First-principles data

Calculations on BiRuFe<sub>2</sub>O<sub>6</sub> (R3, no. 146) with DFT (PBEsol) (remark: doubtful) yield a lattice constant a of 5.285 Å, a lattice constant c of 14.01 Å, a density of 7.613 g/cm³, a mean distance to the nearest neighbour of 1.978 Å, a shortest distance from Fe to its first shell of neighbours of 1.921 Å and a longest distance from Fe to its first shell of neighbours of 2.137 Å.
With HSE06 hybrid DFT, we obtain for Na<sub>2</sub>TaNbO<sub>6</sub> (R3, no. 146) a computed smallest direct gap of 4.054 eV.
With PBE+U, we obtain for CdCoF<sub>4</sub> (I4<sub>1</sub>/a, no. 88) a largest spin moment on one atom of 2.790 μB.
Calculations on Co3PtPd8Ni4 (R3m) (at 4 GPa) with DFT (PBEsol) yield a density of states within about 0.4 eV of the Fermi level of 1.317 states/eV per atom, a spin polarisation near the Fermi level of -53.26 % and a largest spin moment on one atom of 1.982 μB.
Calculations on CoAu<sub>2</sub>Ag (C2/m, no. 12) with EAM (force field) yield a bulk modulus of 166 GPa.
Calculations on Y6InAlN8 (C2/m) with HSE06+D3(BJ)-ATM yield a computed band gap of 1.7 eV.
Calculations on NbWMo (P3m1, no. 156) (-3% biaxial strain parallel to (0001)) with DFT (PBEsol) yield a lattice constant a of 4.349 Å, a lattice constant c of 2.866 Å, a density of 13.18 g/cm³, a mean distance to the nearest neighbour of 2.681 Å, a shortest distance from Mo to its first shell of neighbours of 2.680 Å and a longest distance from Mo to its first shell of neighbours of 2.866 Å.
With MACE-MPA-0 (machine-learned potential), we obtain for NiW<sub>3</sub> (Fm-3m, no. 225) an elastic constant C11 of 232.0 GPa, an elastic constant C12 of 246.8 GPa and an elastic constant C44 of 89.84 GPa.